DFT results

r²SCAN+rVV10 gives GaN(10-10) whose top Ga and N atoms carry one OH and one H respectively, after adsorbing 6.1 HF per nm² (0.99 nm² cell) (remark: a rebuilt layer, which a real surface needn't reach) a mean Bader charge before the modification (lifted surface O bonded to 1 H of the added atoms) of -1.26 e and a mean Bader charge after the modification (lifted surface O bonded to 1 H of the added atoms) of -1.23 e.

r²SCAN+rVV10 gives initially bare Si(100), with buckled dimers (p(2×2)), after adsorbing 10.2 I per nm² (1.18 nm² cell) (remark: a rebuilt layer, which a real surface needn't reach) a mean Bader charge before the modification (lifted surface Si bonded to 3 I of the added atoms) of -0.35 e and a mean Bader charge after the modification (lifted surface Si bonded to 3 I of the added atoms) of 1.36 e.

r²SCAN+rVV10 predicts that restructured clean β-Si3N4(0001) after a surface chlorine uptake of 12.0 atoms nm⁻² (1.50 nm² cell) (remark: a rebuilt layer, which a real surface needn't reach) has a mean Bader charge before the modification (lifted surface Si bonded to 2 Cl of the added atoms) of 3.14 e, a mean Bader charge after the modification (lifted surface Si bonded to 2 Cl of the added atoms) of 3.12 e, a mean length of the intact back bonds to N before the modification (lifted surface Si bonded to 2 Cl of the added atoms) of 1.814 Å and a mean length of the intact back bonds to N after the modification (lifted surface Si bonded to 2 Cl of the added atoms) of 1.728 Å.

r²SCAN+rVV10 gives the hydroxylated (111) surface of bixbyite Y2O3 with 3.1 bridging OH groups per nm², following adsorption of 1.0 HCl per nm² (1.94 nm² cell) (remark: a rebuilt layer, which a real surface needn't reach) a mean Bader charge before the modification (surface O bonded to 1 H of the added atoms) of -1.46 e, a mean Bader charge after the modification (surface O bonded to 1 H of the added atoms) of -1.35 e, a mean length of the intact back bonds to Y before the modification (surface O bonded to 1 H of the added atoms) of 2.211 Å and a mean length of the intact back bonds to Y after the modification (surface O bonded to 1 H of the added atoms) of 2.445 Å.

r²SCAN+rVV10 gives initially bare Mo(100), after adsorbing 7.6 Br per nm² (0.79 nm² cell) (remark: r2SCAN+rVV10's magnetism here may be an artefact) a mean Bader charge before the modification (surface Mo bonded to 2 Br of the added atoms) of -0.10 e, a mean Bader charge after the modification (surface Mo bonded to 2 Br of the added atoms) of 0.30 e, a mean length of the intact back bonds to Mo before the modification (surface Mo bonded to 2 Br of the added atoms) of 2.713 Å and a mean length of the intact back bonds to Mo after the modification (surface Mo bonded to 2 Br of the added atoms) of 2.812 Å.

r²SCAN+rVV10 predicts that initially bare tetragonal SrTiO3(001), SrO-ended, after adsorbing 0.8 HF per nm² (1.21 nm² cell) has a mean Bader charge before the modification (surface O bonded to 1 H of the added atoms) of -1.39 e, a mean Bader charge after the modification (surface O bonded to 1 H of the added atoms) of -1.41 e, a mean length of the intact back bonds to Sr, Ti before the modification (surface O bonded to 1 H of the added atoms) of 2.547 Å and a mean length of the intact back bonds to Sr, Ti after the modification (surface O bonded to 1 H of the added atoms) of 2.771 Å.

r²SCAN+rVV10 gives fluorinated anatase TiO2(101), with 5.2 terminal F and 5.2 bridging F per nm², after adsorbing 1.7 HF per nm² (1.16 nm² cell) (remark: a rebuilt layer, which a real surface needn't reach) a mean Bader charge before the modification (lifted surface Ti bonded to 1 F of the added atoms) of 2.42 e, a mean Bader charge after the modification (lifted surface Ti bonded to 1 F of the added atoms) of 2.51 e, a mean length of the intact back bonds to F, O before the modification (lifted surface Ti bonded to 1 F of the added atoms) of 1.979 Å and a mean length of the intact back bonds to F, O after the modification (lifted surface Ti bonded to 1 F of the added atoms) of 2.061 Å.

r²SCAN+rVV10 predicts that rhodium (111) surface, bare before adsorption, with 16.1 × 10¹⁴ F atoms/cm² adsorbed (0.75 nm² cell) (remark: a rebuilt layer, which a real surface needn't reach; r2SCAN+rVV10's magnetism here may be an artefact) has a mean Bader charge before the modification (surface Rh bonded to 1 F of the added atoms) of -0.05 e, a mean Bader charge after the modification (surface Rh bonded to 1 F of the added atoms) of 0.31 e, a mean length of the intact back bonds to Rh before the modification (surface Rh bonded to 1 F of the added atoms) of 2.667 Å and a mean length of the intact back bonds to Rh after the modification (surface Rh bonded to 1 F of the added atoms) of 2.657 Å.